Calculated properties

monoclinic Cs3Ba2PuO6 (C2/m) / r²SCAN+U / magnetic moment 0.25 μB/atom
Y6RhBi2 (P-62m) / r²SCAN+rVV10 / magnetic moment 0.38 μB/atom
Ba10CuZn4W5O30 (P-1) / r²SCAN+U / magnetic moment 0.02 μB/atom
CaCePt4 (F-43m) / r2SCAN / magnetic moment 0.00 μB/atom
monoclinic Tl2ReO2F4 (C2/m) / r²SCAN+rVV10 / magnetic moment 0.00 μB/atom
monoclinic BaCu2F6 (C2/m) / r²SCAN+U / magnetic moment 0.00 μB/atom
hexagonal Ca5V3O12(O2) (P6_3/m) / r2SCAN / magnetic moment 0.05 μB/atom
MgV5Ru6 (Immm) / r2SCAN / magnetic moment 0.17 μB/atom
CoNiIr2 (C2/m) / r2SCAN / magnetic moment 0.93 μB/atom
haydeeite (Cu3Mg(OH)6Cl2) / r²SCAN+U+rVV10 / magnetic moment 0.17 μB/atom
trigonal BaCaNi3 (P3m1) / r²SCAN+rVV10 / magnetic moment 0.09 μB/atom
monoclinic Eu2SiSe4 (P2_1/m) / r²SCAN+rVV10 / magnetic moment 2.00 μB/atom
BaLa2RuO7 (P21/c) / r2SCAN / magnetic moment 0.00 μB/atom
AgCu2F5 (Cmcm) / r2SCAN / magnetic moment 0.00 μB/atom
orthorhombic RbCeCoF6 (Imma) / r²SCAN+U / magnetic moment 0.00 μB/atom
tetragonal La2MnPd4As3 (P-4m2) / r2SCAN / magnetic moment 0.00 μB/atom